DFT results

We ran r²SCAN+SOC on AgRu2Al3In in Amm2, #38 ((001) plane strained biaxially by +2.4%) and found that its D(E) averaged from about 0.4 eV below to about 0.4 eV above EF is 0.386 states/eV per atom.

We ran rSCAN on Kr in Fm-3m, #225 (at 6 GPa) (remark: doubtful) and found that its reciprocal of the direction-averaged inverse hole effective mass is 1.069 mₑ.